First-principles data

| crystal | space group | functional | Voigt–Reuss–Hill shear modulus [GPa] | Young's modulus (Voigt–Reuss–Hill average) [GPa] | C11 [GPa] | C12 [GPa] | C44 [GPa] | frequency of the highest optical mode at Γ in the computed cell [cm-1] |
|---|---|---|---|---|---|---|---|---|
| Ba2AlNbO6 | Fm-3m | r²SCAN | 105.7 | 264.2 | 272.2 | 127.8 | 136.5 | 762.1 |